First-principles data

ZnTe (P6422) / GW (G₀W₀@r2SCAN) / computed band gap Eg 1.47 eV; vs measured: ZnTe (zincblende, F-43m): band gap 2.28 eV (300 K)
Al5N2AsSb2 (Cm) / r²SCAN / average Al-site bond length (first coordination sphere) 1.989 angstrom